Simulation summary

Calculations on Mg5ZnN4 (Pmmn) with G0W0 with spin-orbit coupling yield a theoretical E_gap of 2.4 eV.

With DD-RSH-CAM with spin-orbit coupling, we obtain for Sc2GeTe4 (Fd-3m) a theoretical E_gap of 0.8 eV.

Calculations on tetragonal InSb2Se (P4/mmm) with r²SCAN+rVV10 yield a theoretical E_gap of 0.0 eV.

With hybrid DFT (HSE06), we obtain for triclinic Sn7Ge16RuO48 (P1) a theoretical E_gap of 2.4 eV.

With hybrid DFT (HSE06), we obtain for cubic LiZnP (F-43m) a theoretical E_gap of 1.9 eV. When LiZnP (F-43m) is measured, the band gap is 2.04 eV (direct).

With G0W0 with spin-orbit coupling, we obtain for monoclinic Bi2(SeO3)2(SeO4) (C2/c) a theoretical E_gap of 5.3 eV.

Calculations on triclinic IrMoSb4C6O6F26 (P1) with hybrid DFT (HSE06) yield a theoretical E_gap of 2.3 eV.

Calculations on Mg6CdHf(BO3)6 (R-3) with hybrid DFT (HSE06) yield a theoretical E_gap of 5.5 eV.